clean (0001) facet of Ru, reaction Ru(cymene)(chd) → Ru(cymene)* + chd* (Ru(cymene)(chd) = (1,3-cyclohexadiene)(p-cymene)ruthenium) at a full inhibitor layer of acetylacetone (enol) (bound by Hacac → C5H7O2* + ½ H2; 2.5 per nm²), 1.57 nm² cell, gas at 10 Pa; transition-state theory on rev-vdW-DF2//r²SCAN+rVV10 (remark: not checked against measurements; from a constrained structure, not a true saddle; its electronic state is in doubt; the inhibitors move aside, over an unknown barrier; with estimated vibrations); log10 of the rate constant from the adsorbed state in s⁻¹ at 250 °C: -22.3
solid Sn(C8H4F13S)4 (C8H4F13S has SMILES FC(F)(F)C(F)(F)C(F)(F)C(F)(F)C(F)(F)C(F)(F)CC[S-]), molecular crystal, space group C2/c, 2 formula units per primitive cell; r²SCAN+rVV10//rev-vdW-DF2 (remark: the same calculation in rev-vdW-DF2 missed its lab check on differences between like compounds); ΔE_sub (static, no vibrations): 298.6 kJ/mol; Δ_subH at 298 K (approximated by static Δ_subE − 2RT): 293.6 kJ/mol
Si27C18O45H54 supercell representing low-k OSG (SiCOH) with 2 terminal methyls per 3 Si, one N2 molecule, at one cell's bottleneck, centred 1.83 Å from the nearest atom of the undisturbed glass, closest contact N to H 2.52 Å; r²SCAN on r²SCAN+rVV10 geometries (remark: not checked against measurements; the glass is a bond-switching model; one of the path's saddles is unconfirmed, so the barrier may be too low; the top is approximate, as no saddle converged); permeation energy barrier ΔE_perm (top of the easiest pathway through the glass, with the free gas as zero): 0.45 eV; percolation barrier for diffusion through the glass, measured from the deepest site: 0.49 eV
Al(111) without adsorbates, recoil ejection of Al from the surface, kick along the outward normal to the Al atom, which has 9 Al-Al bonds to the surface and is outermost, 0.83 nm² cell at 0 K, one trajectory after a recoil of 4.55 eV; r²SCAN molecular dynamics; force pulling the Al atom back toward the surface at 9.26 fs: 0.78 eV/Å; force pulling the Al atom back toward the surface at 19.23 fs: 0.92 eV/Å; force pulling the Al atom back toward the surface at 28.04 fs: 1.04 eV/Å; force pulling the Al atom back toward the surface at 39.44 fs: 1.13 eV/Å; force pulling the Al atom back toward the surface at 52.13 fs: 1.21 eV/Å; force pulling the Al atom back toward the surface at 64.18 fs: 1.14 eV/Å
AlN(0001), with three F for every four top Al atoms, surface Al atom (bonded to 3 N, and to Cl of the adsorbate; 1.7 Å below the adsorbate-free surface's top heavy atom) beside reacted AlMe2Cl (split into C2H6Al (on Al and F) and Cl (on Al)), coverage 1.00 per nm²; HSE06 ΔSCF on r²SCAN+rVV10 geometries (remark: its lab check passed, but had no case like this; the slab has an unscreened polarization field; the slab's own field lowers the top's lines by roughly 0.55 eV against the substrate's; other products may be lower); Al 2p3/2 core-level shift with respect to the substrate line: -0.13 eV
clean (110) facet of W, Si2Cl6 adsorbed on a full inhibitor layer of aniline (bound by aniline → C6H6N* + ½ H2; 2.0 per nm²), less one molecule per cell,, 1.48 nm² cell, gas at 10 Pa; transition-state theory on rev-vdW-DF2//r²SCAN+rVV10 (remark: not checked against measurements; a better pose may have been missed; with estimated vibrations); log10(θ) at adsorption-desorption equilibrium for the intact molecule, 400 °C, reactions ignored: -8.8
polar orthorhombic hafnium oxide (space group Pca2_1, orthorhombic), tantalum in an interstitial position, in the lowest form on its migration path; DFT-HSE06 (remark: depends on the cell's size; a rival form or path lies close; not checked against measurements); relaxation volume for q = +2, EF at the VBM: 18.3 Å³; relaxation volume in charge state +2 with the Fermi level at the conduction band minimum: 21.1 Å³
PH3 adsorbed on Ge(100)-(2×1), with one OH and one H on each dimer, and every OH on the same side of the row, coverage 0.78 per nm², intact; ωB97M-V//r²SCAN+rVV10 (remark: not checked against measurements); adsorption energy (negative if bound): -0.32 eV
*IrCl(CO)3 + *AlCl3 → *Ir(CO)3 + *AlCl4 on the mixed Al/Ir-terminated IrAl(110) surface; r²SCAN+rVV10//rev-vdW-DF2 (remark: the same calculation in rev-vdW-DF2 missed its lab check; only an estimate, as no saddle converged; further bonds break past the saddle); activation barrier with respect to the separately adsorbed reactants: 0.27 eV
gaseous ZnMe(O2CH), name: (formato)(methyl)zinc; ωB97X-D3(BJ); zinc–carbon distance (centre to ligand): 1.937 Å; zinc–oxygen distance (centre to ligand): 2.065 Å; angle between the Zn–C and Zn–O bonds: 148 deg; angle subtended at Zn by two O atoms: 64 deg
clean α-Al2O3(0001) slab, F atom (bonded to C, and to Al of the surface) of intact adsorbed CHF3, coverage 0.73 per nm²; r²SCAN on r²SCAN+rVV10 geometries; atoms-in-molecules (AIM) charge on F in the ground state: -0.69 e; Bader charge of F with the core hole (hole charge included): 0.02 e; ΔN_Bader of the adsorbate (core-hole state minus ground state, overestimates charge transfer): 0.11
electron-induced heterolysis SiF2(NCO) → SiF2⁺ + NCO⁻ in the gas phase; r²SCAN-D4//ωB97X-D3(BJ) (remark: not checked against measurements); minimum energy thermochemically required for the reaction at 0 K: 10.33 eV
Cl-covered Si(001)-2×1, strained by +1.5% in its plane, reaction H2(g) + Cl* → H* + HCl(g) (exchange with a surface group; the two bonds swap partners) at a surface Si atom, 2.44 nm² cell; transition-state theory on rev-vdW-DF2//r²SCAN+rVV10 (remark: not checked against measurements); log₁₀ of the rate of crossing the barrier from the gas, per free site, in s⁻¹, at p = 1 Torr and T = 400 °C: -9.8; log₁₀ of the rate of crossing the barrier from the gas, per free site, in s⁻¹, at p = 1 Torr and T = 600 °C: -6.6; log₁₀ of the rate of crossing the barrier from the gas, per free site, in s⁻¹, at p = 1 Torr and T = 800 °C: -4.5; log₁₀ of the rate of crossing the barrier from the gas, per free site, in s⁻¹, at p = 1 Torr and T = 1000 °C: -3.1
wurtzite-type GaN, (0001) film at +2% biaxial strain; r²SCAN+rVV10; mean BEC of Ga perpendicular to c: 2.66 e; mean Z*zz of Ga (z ∥ c): 2.78 e; mean BEC of N perpendicular to c: -2.66 e; mean Z*zz of N (z ∥ c): -2.78 e
amorphous TiO2 film surface with an areal OH density of 4.1/nm², reaction Ru(C6H6)(chd) → Ru(C6H6)* + chd (Ru(C6H6)(chd) = (benzene)(1,3-cyclohexadiene)ruthenium), 1.46 nm² cell; r²SCAN+rVV10 (remark: its electronic state is in doubt; one patch of a glass that a learned potential made); atoms-in-molecules (AIM) charge of the reacting O atom at the transition state: -1.19 e; atoms-in-molecules (AIM) charge of the reacting Ru atom at the transition state: 0.81 e
HBr_ads → Br_ads + H_ads on TiN(100), N/Ti-terminated; harmonic transition-state theory on optB88-vdW//rev-vdW-DF2 (remark: the same calculation in rev-vdW-DF2 missed its lab check on barriers; no saddle was found on the path; a reactant or product has no intact minimum); log10(k_rev/s⁻¹) at 300 °C, per site at unit coverages: 1.9
excess Ba atom in non-crystalline SiO2, charge +2, mean over cells; DFT-r2SCAN (remark: a learned potential made the glass); QTAIM charge of Ba at the transition state of migration: 1.75 e; total magnetisation at the diffusion saddle point: 0 μ_B; distance from Ba to its nearest atom at the transition state of migration: 2.59 Å; strain energy of the amorphous host at the migration saddle point: 1.45 eV
ordered Hf0.5Zr0.5O2 (space group Pc, monoclinic), complex of a silicon substitutional on hafnium and a nitrogen substitutional on oxygen, an ordered alloy, in its lowest form at each charge; DD-r²SCAN (remark: not checked against measurements); relaxation volume for q = +3, EF at the VBM: -2.1 Å³; relaxation volume in charge state +3 with the Fermi level at the conduction band minimum: 4.4 Å³; slope of defect formation energy vs. (001) biaxial tensile strain, charge state +3, Fermi level at VBM: -43 meV/%; ∂E_form/∂ε for [100] uniaxial loading with free lateral relaxation, tensile strain positive, charge +3, Fermi energy at the VBM: -23 meV/%
the reaction Rh(acac)3* → Rh(CH3C(O)CHC(CH2)O)(acac)2* + H* on Rh(111) precovered with 1.3 acac per nm², 1.57 nm² cell, acac: acetylacetonate; RPBE//rev-vdW-DF2 (remark: the reactant is unbound in this method, so this means little); activation barrier relative to the adsorbed reactant: 0.52 eV
amorphous gallium zinc oxide with an atomic Ga:Zn ratio of 2:1, O atom (neighbours Ga at 1.86 Å (which has 4 O), Ga at 1.93 Å (5 O), Ga at 1.99 Å (4 O); 2.18 Å from the defect) at an O vacancy holding one H (charge -1; as H on metal; the missing O was bonded to 3 Ga; nearest metals Ga at 1.9 Å, Ga at 1.9 Å, Ga at 2.3 Å, Zn at 3.2 Å and Ga at 3.3 Å); LAK on r²SCAN geometries (remark: such values missed their lab check; a learned potential made the glass; metals trap two of the electrons, and in HSE06 such forms are almost never as stable as charge +1); C_Q(¹⁷O): 5.63 MHz; quadrupolar asymmetry: 0.43
fourth transition state in the aqueous cleavage of the Si-O bond of SiH2(OH)-OSiH3 (a cluster model of hydrogen silsesquioxane) by HF with H3O⁺, 3 further explicit waters, etchant at 1 mol/L, its parts already together, associative path; at this point: Si-O breaks; ωB97M-V/SMD//B3LYP-D4; WBI(Si–O_leaving): 0.12; intrinsic atomic orbital partial charge on the central silicon atom: 1.44 e; IAO charge q(O) of the leaving atom: -0.90 e
SiHMe3 adsorbed on α-cristobalite SiO2(101) with 4.9 Si-CH3 per nm², coverage 0.61 per nm², intact; ωB97M-V//r²SCAN+rVV10 (remark: not checked against measurements); adsorption energy (negative if bound): -0.35 eV
Sc-Al compound ScAl (space group Pm-3m, cubic), Cl at a vacancy trap on the Al sublattice, Cl next to 1 Al and 4 Sc, including the vacancy's formation, Cl taken from Cl2 gas, removed Al referred to the pure element; PBEsol on rescaled r²SCAN geometries (remark: not checked against measurements); energy of solution ΔE_sol (ZPE not included): 0.18 eV; impurity solution energy after r2SCAN zero-point correction: 0.21 eV
gas-phase EI fragmentation pathway Ru(CO)(PH3) + e⁻ → [Ru(CO)]⁺ + PH3 + 2e⁻; ωB97M-V//ωB97X-D3(BJ) (remark: not checked against measurements; a ground state's spin is unsure); minimum energy thermochemically required for the reaction at 0 K: 8.62 eV